First-principles data

1. BaTiV<sub>2</sub>O<sub>8</sub> (C2/m), neutral point defect Vac<sub>Ba</sub>, supercell size: 48 atoms: r²SCAN+D3(BJ) total spin magnetic moment of the cell 2 μ_B, largest on-site spin moment 0.173 μ_B
2. Cd<sub>2</sub>Au<sub>2</sub>InSn (P-4m2): PBEsol theoretical band-gap energy 0.00 eV